Computed values

Within r2SCAN+rVV10 shifted to the HSE06 gap, monoclinic C₁₈H₁₂ in C2/c, monoclinic is found to have a refractive index at 589 nm nearly normal to the ab plane of 1.72, a refractive index nb at 589 nm of 2.07 and a n(589 nm) at 9° from the a axis of 2.60. Within r2SCAN shifted to the HSE06 gap, monoclinic K₃Ca₂OsO₆ in C2/m, monoclinic is found to have a refractive index at 589 nm nearly normal to the ab plane of 1.94, a n(589 nm) at 4° from the a axis of 1.99 and a refractive index nb at 589 nm of 2.00. Within r2SCAN+rVV10 shifted to the HSE06 gap, RbNaIn2Br4 in P2/m is found to have a refractive index nb at 589 nm of 2.06, a n(589 nm) at 7° from the a axis of 2.06 and a refractive index at 589 nm nearly normal to the ab plane of 2.09. Within r2SCAN+U+rVV10 shifted to the HSE06 gap, monoclinic MnHCO₃ in P2₁/c, monoclinic is found to have a n(589 nm) at 11° from the a axis of 1.65, a refractive index nb at 589 nm of 1.73 and a refractive index at 589 nm at 40° to the c axis of 1.83. orthorhombic ZnMnO₂ in Pna2₁, orthorhombic was studied in r2SCAN+U shifted to the HSE06 gap, where its refractive index na at 589 nm equals 2.08, its refractive index nb at 589 nm equals 2.11 and its c-axis refractive index at 589 nm equals 2.09. FeV4O12 in P1 was studied in r2SCAN+U shifted to the HSE06 gap, where its n(589 nm) at 14° from the a axis equals 2.13, its 589 nm refractive index along an indicatrix axis inclined at 42° to b equals 2.20 and its refractive index at 589 nm at 44° to the c axis equals 2.36. monoclinic Tl₂BiScS₄ in P2/m, monoclinic was studied in r2SCAN+rVV10 shifted to the HSE06 gap, where its refractive index nb at 589 nm equals 3.73, its n(589 nm) at 20° from the a axis equals 3.72 and its refractive index at 589 nm at 37° to the c axis equals 3.94. orthorhombic C₈H₁₄I₂N₂ in Cmce, orthorhombic was studied in r2SCAN+rVV10 shifted to the HSE06 gap, where its refractive index na at 589 nm equals 2.23, its refractive index nb at 589 nm equals 1.99 and its c-axis refractive index at 589 nm equals 1.97. Within r2SCAN+rVV10 shifted to the HSE06 gap, tetragonal PaF₅ (protactinium pentafluoride) in I4/m, tetragonal is found to have a real part of the refractive index at 589 nm with the electric field perpendicular to c of 1.62 and a c-axis refractive index at 589 nm of 1.52. Within r2SCAN shifted to the HSE06 gap + SOC, tetragonal BaBiS₂F in P4/nmm, tetragonal is found to have a real part of the refractive index at 589 nm with the electric field perpendicular to c of 4.10 and a c-axis refractive index at 589 nm of 2.90. KBa2PaS5 in Immm was studied in r2SCAN+rVV10 shifted to the HSE06 gap, where its refractive index na at 589 nm equals 2.35, its refractive index nb at 589 nm equals 2.30 and its c-axis refractive index at 589 nm equals 2.40. Within r2SCAN+U shifted to the HSE06 gap, trigonal SrZnCoF₆ in P-31c, trigonal is found to have a real part of the refractive index at 589 nm with the electric field perpendicular to c of 1.48 and a c-axis refractive index at 589 nm of 1.47. Within r2SCAN shifted to the HSE06 gap, monoclinic RbIn₅S₈ in C2/m, monoclinic is found to have a n(589 nm) at 47° from the a axis of 2.67, a refractive index nb at 589 nm of 2.68 and a refractive index at 589 nm at 34° to the c axis of 2.73. Within r2SCAN+rVV10 shifted to the HSE06 gap, monoclinic Tl₂Ac₂NpS₆ in C2/m, monoclinic is found to have a refractive index at 589 nm nearly normal to the ab plane of 2.44, a refractive index na at 589 nm of 2.48 and a 589 nm refractive index along an indicatrix axis inclined at 3° to b of 2.54. monoclinic SrAgScTe₃ in P2₁/m, monoclinic was studied in r2SCAN+rVV10 shifted to the HSE06 gap, where its n(589 nm) at 34° from the a axis equals 3.36, its refractive index nb at 589 nm equals 3.60 and its refractive index at 589 nm at 49° to the c axis equals 3.74. Within r2SCAN+rVV10 shifted to the HSE06 gap, orthorhombic CsCu₂I₃ in Cmcm, orthorhombic is found to have a refractive index na at 589 nm of 2.12, a refractive index nb at 589 nm of 2.15 and a c-axis refractive index at 589 nm of 2.15. Within r2SCAN shifted to the HSE06 gap, Ti3O3N2 in Cmcm is found to have a refractive index na at 589 nm of 3.03, a refractive index nb at 589 nm of 2.62 and a c-axis refractive index at 589 nm of 2.75. monoclinic C₈H₈CuN₂O₆ in P2₁/c, monoclinic was studied in r2SCAN+rVV10 shifted to the HSE06 gap, where its n(589 nm) at 43° from the a axis equals 1.52, its refractive index at 589 nm at 26° to the c axis equals 1.61 and its refractive index nb at 589 nm equals 1.66. triclinic C₈H₂₀N₆NiS₂ in P-1, triclinic was studied in r2SCAN+rVV10 shifted to the HSE06 gap, where its n(589 nm) at 39° from the a axis equals 1.61, its 589 nm refractive index along an indicatrix axis inclined at 40° to b equals 1.83 and its n(589 nm) at 51° from the a axis equals 1.90. Within r2SCAN+U shifted to the HSE06 gap, monoclinic Mn₅V₄O₁₂ in C2/c, monoclinic is found to have a refractive index nb at 589 nm of 2.51, a refractive index at 589 nm nearly normal to the ab plane of 2.70 and a n(589 nm) at 3° from the a axis of 2.91. LiY5Mo2O12 in Cm was studied in r2SCAN+U shifted to the HSE06 gap, where its refractive index at 589 nm at 5° to the c axis equals 2.11, its 589 nm refractive index along an indicatrix axis inclined at 45° to b equals 2.26 and its n (λ = 589 nm, E along another direction 45° from b) equals 2.29. triclinic C₃₀H₄₀S₈ in P-1, triclinic was studied in r2SCAN+rVV10 shifted to the HSE06 gap, where its refractive index at 589 nm at 17° to the c axis equals 1.67, its 589 nm refractive index along an indicatrix axis inclined at 39° to b equals 1.99 and its n(589 nm) at 39° from the a axis equals 3.21. trigonal Np₂H₂I₃Cl in P3m1, trigonal was studied in r2SCAN+rVV10 shifted to the HSE06 gap, where its real part of the refractive index at 589 nm with the electric field perpendicular to c equals 2.38 and its c-axis refractive index at 589 nm equals 2.28. Within r2SCAN shifted to the HSE06 gap + SOC, AgInGeTe4 in I-4 is found to have a real part of the refractive index at 589 nm with the electric field perpendicular to c of 3.87 and a c-axis refractive index at 589 nm of 3.72. TlThCl5 in Immm was studied in r2SCAN+rVV10 shifted to the HSE06 gap, where its refractive index na at 589 nm equals 1.71, its refractive index nb at 589 nm equals 1.72 and its c-axis refractive index at 589 nm equals 1.76. hexagonal ErCo(CN)₆ in P6₃/mmc, hexagonal was studied in r2SCAN shifted to the HSE06 gap, where its real part of the refractive index at 589 nm with the electric field perpendicular to c equals 1.58 and its c-axis refractive index at 589 nm equals 1.60. Within r2SCAN+rVV10 shifted to the HSE06 gap, Pb2SeS in R-3m is found to have a real part of the refractive index at 589 nm with the electric field perpendicular to c of 4.97 and a c-axis refractive index at 589 nm of 4.92. tetragonal Li₂PuPN in I4/mcm, tetragonal was studied in r2SCAN shifted to the HSE06 gap, where its real part of the refractive index at 589 nm with the electric field perpendicular to c equals 3.12 and its c-axis refractive index at 589 nm equals 3.52. Within r2SCAN shifted to the HSE06 gap, monoclinic Ba₃H₂As₄O₁₄ in C2/c, monoclinic is found to have a refractive index at 589 nm nearly normal to the ab plane of 1.71, a refractive index nb at 589 nm of 1.71 and a n(589 nm) at 7° from the a axis of 1.74. Within r2SCAN shifted to the HSE06 gap, rhombohedral Cs₃(B₁₂H₁₂)Br in R-3m, rhombohedral is found to have a real part of the refractive index at 589 nm with the electric field perpendicular to c of 1.79 and a c-axis refractive index at 589 nm of 1.78. Within r2SCAN shifted to the HSE06 gap, monoclinic BiZnF₅ in P2₁/c, monoclinic is found to have a refractive index at 589 nm at 32° to the c axis of 1.65, a refractive index nb at 589 nm of 1.66 and a n(589 nm) at 37° from the a axis of 1.68. Within r2SCAN shifted to the HSE06 gap, triclinic Ca₂B₈O₁₅ in P-1, triclinic is found to have a refractive index at 589 nm at 21° to the c axis of 1.58, a 589 nm refractive index along an indicatrix axis inclined at 20° to b of 1.61 and a n(589 nm) at 36° from the a axis of 1.72.